DFT results

Nb2 supported on H-capped Si(111), with a single H atom per top-layer Si atom, lowest-energy configuration found, surface reaction allowed
functional: r2SCAN+rVV10
remark: this method missed its lab check; it reacts with the surface, and a lower structure may well be missing
Eb/n relative to isolated adatoms (positive = attractive): 0.92 eV
ΔE per atom relative to bulk metal: 2.45 eV
binding energy per atom relative to free atoms (positive = bound): 4.31 eV